amorphous InGaZnO4 (cooled at 270 K/ps), Ga atom (bonded to 4 O at 1.84 to 1.85 Å) (the higher in coupling of 2 such), defect-free, quenched sample 6 | r²SCAN (remark: such values missed their lab check; a learned potential made the glass) | C_Q (e²qQ/h) of ⁷¹Ga: 18.9 MHz | EFG asymmetry parameter η: 0.49